First-principles data

compound & space group & system & functional & remark & result \\
\hline
cleavage of hydrogen from surface-bound CH2NHC, with CH2NC and H both staying adsorbed, on CoSi2(111) terminated by silicon & - & - & r²SCAN+rVV10//rev-vdW-DF2 & not checked against measurements & reaction energy (each species adsorbed separately) 0.38 eV \\
one nickel atom on free-standing monolayer 1H-MoSe2 with a vacancy of one molybdenum and three of its selenium neighbours (cut from the upper face) & - & adsorbed from above & r²SCAN+rVV10 & this method missed its lab check & height above the sheet's mid-plane -0.02 Å \\
4H-SiC & - & interstitial O neighboring B at the C position (O_{i}–B_{C}), 4H polytype, charge +2, spin 1/2, on the quasi-cubic site of C, about Cs symmetry, nucleus: C with 4 Si at 1.84 to 1.90 Å, 2.81 Å from the atom with the most spin, mean of 2 alike & r²SCAN on HSE06 geometries & - & net spin on the atom (in its Voronoi cell) 0.047 electrons \\
Ru(0001)-(2×2) with 0.25 ML of O in hcp sites & - & C atom (bonded to H, 2 C and Ru; one of 5 alike) of intact adsorbed (2,4-dimethylpentadienyl)(ethylcyclopentadienyl)ruthenium, at a coverage of 0.99/nm² & r²SCAN ΔSCF on r²SCAN+rVV10 geometries & its lab check passed, but had no case like this & core-level C 1s binding energy (from the Fermi level, calibrated to one measured line) 285.09 eV \\
dipolar dissociation (DD) channel e⁻ + C2H3Cl → Cl⁻ + [C2H3]⁺ + e⁻ (gas phase) & - & parent molecule: chloroethylene & B2GP-PLYP-D3(BJ)//ωB97X-D3(BJ) & not checked against measurements & thermochemical threshold energy at 0 K 9.03 eV \\
an O vacancy near the interface of amorphous Al2O3 on amorphous InGaZnO4 & - & 0.6 Å into the amorphous Al2O3 from interface 1, total charge 0, reaction: the O vacancy + H2 → 2 H on its cations & r²SCAN + transition-state theory with a kT/h prefactor & one path at one site in one model; may include a change elsewhere in the stack; its electrons have left the vacancy; not checked against measurements & log10 of the zero-point-corrected reverse rate per second (at 125 °C) 2.2; log10 of the zero-point-corrected reverse rate per second (at 400 °C) 6.8 \\
a free-standing (011) film of 8 cation layers cut from polar orthorhombic (Pca21) Hf0.5Zr0.5O2 & - & polar axis c, Hf and Zr in alternate planes, with 1 × (O replaced by N on the positive face and H⁺ added on the negative face) per 37 Å² cell & r²SCAN+rVV10 & not checked against measurements & surface energy (mean of both faces, relative to the crystal and free NH3 and H2O at 0 K) 2.1 J/m2; energy relative to the bulk monoclinic (P21/c) phase and free NH3 and H2O at 0 K 659.7 meV per cation; energy of the crystal that it was cut from relative to the bulk monoclinic (P21/c) phase 38.7 meV per cation \\
gas-phase dissociative ionization e⁻ + Si(OH)(OtBu)3 → Si(OH)(OtBu)2⁺ + OtBu + 2 e⁻ & - & - & r²SCAN-D4//ωB97X-D3(BJ) & not checked against measurements & thermochemical threshold energy at 0 K 10.90 eV \\
alpha-Ga2O3 & R-3c, No. 167 & In at the Ga position (In_{Ga}), defect charge q = 0, n_def = 1 × 10^20 cm^-3, orientation-averaged & HSE06 (partly with r²SCAN force constants) + T-matrix and Boltzmann transport & the same calculation in r2SCAN missed its lab check & reduction of the lattice thermal conductivity at 300 K 4.4 %; added thermal resistivity at 300 K 3.1 m K/kW \\
abstraction reaction GeCl4 + SiH3 → GeCl3 + SiH3Cl in the gas phase & - & - & ωB97X-D3(BJ) & - & activation entropy at 298 K and 1 bar (from separated reactants, doublet path) -112.4 J/(mol K); zero-point contribution to the activation enthalpy (from separated reactants, doublet path) 2.3 kJ/mol \\
InGaZnO4 (indium gallium zinc oxide) & P2/m, No. 10 & vacant Zn site (Va_{Zn}), Ga and Zn ordered in rows, charge -1, spin 1/2, about Cs symmetry, nucleus: O with 2 Ga at 1.84 Å and 1 Zn at 2.16 Å, 3.06 Å from the atom with the most spin & HSE06 & this charge is never the stable one & net p spin on the atom (in its PAW sphere) 0.026 electrons \\
H-covered Si(001)-2×1, strained by −1.5% in its plane & - & reaction SiCl2(g) + H* → SiHCl2* (insertion in a surface bond) at a surface Si atom, 2.29 nm² cell & ωB97M-V//r²SCAN+rVV10 & not checked against measurements & activation barrier (from the adsorbed state) 0.77 eV; transition-state energy (relative to the separated reactants) 0.27 eV; reverse barrier 2.08 eV; overall barrier (largest rise from any state to a later one) 0.77 eV \\